Simulation summary

PBEsol (partly with r2SCAN force constants) + T-matrix and Boltzmann transport run on 4H-SiC (space group P63mc), vacancy on Si's site, 4H polytype, hexagonal (h) Si site, charge +2, no free-carrier scattering, averaged over directions (remark: the same calculation in r2SCAN missed its lab check on dopants that give free carriers; the defect's scattering is probably a little low; the change in the bonds probably reaches beyond the atoms calculated; rough, as it's largely extrapolated to long waves; from a small supercell, whose images affect the defect strongly; a lower structure may have been missed; this charge state may not be the stable one; sensitive to a small gap between the defect's levels) finished: 300 K lattice thermal conductivity at a defect density of 1E21 cm-3 = 40.5 W/(m·K)